First-principles data

At the optPBE-vdW level, the (010) surface of Ca3Al2Si2 (Immm) (11.1 Å film) shows a mean density of states in a window of roughly ±0.2 eV centred on EF of 0.426 states/eV per atom.
At the GGA-PBEsol level, the (110) surface of RuPt4Pd (P4/mmm) (7.7 Å film) shows a work function φ of 5.54 eV.